At the HSE06 level, BaPbHfZrO6 (space group Cm) (remark: doubtful: it includes the strain energy of another functional's geometry) shows an energy of mixing ΔE_mix (reference states: BaPbHf2O6 and BaPbZr2O6, both in space group Imm2) of -0.241 meV per atom.